DFT results

[DFT-r2SCAN] a-InGaZnO4 obtained at a quenching rate of 270 K ps⁻¹, 11 non-hydroxyl O atoms (those within 4 Å of the defect) at interstitial H (charge -1; as a hydroxyl; nearest metals Zn at 2.1 Å, Ga at 2.3 Å, Ga at 2.5 Å, In at 2.9 Å and In at 3.2 Å) (remark: not checked against measurements; a learned potential made the glass; metals trap two of the electrons, and in HSE06 such forms are almost never as stable as charge +1; includes a lasting rearrangement of the glass; without the cell's charged background, about 0.2 eV higher per unit of positive charge): initial-state contribution to the mean oxygen 1s binding-energy shift from the same atoms in the absence of the defect = -0.31 eV